DFT results

In₃MnNi₂O₉ (space group Cmcm)
functional: PBE+U
lattice constant a: 10.11 Å
b: 5.925 Å
length of lattice vector c: 12.02 Å